{"formula": "Cu₃GeS₃Cl", "sg": "R3m, no. 160", "case": "element: Cu, temperature: 600, vacancies: 0", "xc": "PET-MAD, by classical dynamics", "remark": "an upper limit", "log₁₀ Dtr of Cu in the defect-free crystal at 600 K (uMLIP-MD, value or upper bound) [cm²/s]": -8.07, "log10 of the Cu-ion conductivity (or its upper bound) at 600 K in the defect-free crystal from MD with a universal machine-learning potential [S/cm]": -3.30}
{"formula": "ZrCu₂GeS₄", "sg": "Pm, no. 6", "case": "element: Cu, temperature: 600, vacancies: 0", "xc": "PET-MAD, by classical dynamics", "remark": "an upper limit", "log₁₀ Dtr of Cu in the defect-free crystal at 600 K (uMLIP-MD, value or upper bound) [cm²/s]": -6.44, "log10 of the Cu-ion conductivity (or its upper bound) at 600 K in the defect-free crystal from MD with a universal machine-learning potential [S/cm]": -1.69}